Calculated properties

Crystal & Space group & Case & Method & Remark & Result \\
\hline
SrLa2O2F4 & I4/mmm & - & GW (G₀W₀@HSE06) & - & calculated E_gap 5.32 eV \\
Na2AgAs & Cmcm & - & DSH & - & calculated smallest direct gap 1.383 eV \\
MgHg3Se3Te & P3m1 & - & MACE-MPA-0 (machine-learned potential) & - & second-order elastic constant C44 12.79 GPa; Voigt-Reuss-Hill Poisson ratio ν_VRH 0.340; aggregate compressional wave velocity VP 2.963 km s⁻¹; polycrystalline shear wave velocity 1.460 km s⁻¹; θD from the mean sound velocity 154.5 K \\
Rb2CaPbO4 & P2/m & - & r²SCAN & - & volume 16.9 Å3/atom \\
Cu2HfAs2 & P-3m1 & - & MACE-MPA-0 (machine-learned potential) & without LO-TO splitting & ω_max(Γ) 222 cm-1 \\
B4PAs2Sb & Pmm2 & - & r²SCAN & - & hole effective mass (harmonic mean over directions) 0.244 m₀ \\
ordered AlAs0.5P0.5 & R3m & - & PET-OMat-S (machine-learned potential) & - & volume 22.2 Å3/atom \\
CoRuAu2 & I-4m2 & - & r²SCAN & - & net magnetic moment μ 1.05 μ_B/atom \\
Sn3S5Te & P31m & - & rVV10 & - & GH 17.70 GPa; modulus of elasticity (Hill average) 45.24 GPa; second-order elastic constant C11 99.46 GPa; second-order elastic constant C12 30.74 GPa; second-order elastic constant C13 18.44 GPa \\
BeZn5O6 & P31m & - & r²SCAN & - & effective mass of electrons 0.26 m₀ \\
InGa3PSb3 & Pmm2 & - & PET-OMat-S (machine-learned potential) & - & volume 29.1 Å3/atom \\
SrInZn2Ga & Imm2 & - & PET-OMAD-S (machine-learned potential) & - & bulk modulus K 52 GPa \\
Mg3Cd2ZnTe6 & P3m1 & - & r2SCAN+D3(BJ)-ATM & - & volume 32.9 Å3/atom \\
Cd3HgS3Te & R3m & - & HSE06 & - & volume 27.8 Å3/atom \\
KCuSe & P63/mmc & - & PBEsol & - & lowest zone-centre optic mode frequency (negative when imaginary) 46.33 cm-1; mean phonon thermal conductivity κph at a temperature of 300 K 3.290 W/m-K; basal-plane (⊥ c) lattice thermal conductivity at T = 300 K 4.241 W/m-K; c-axis lattice thermal conductivity at 300 K 1.387 W/m-K; directionally averaged lattice thermal conductivity at 300 K without isotope scattering 3.349 W/m-K \\
RuAl2 & Fddd & at 4 GPa & PBEsol & - & volume 13.4 Å3/atom \\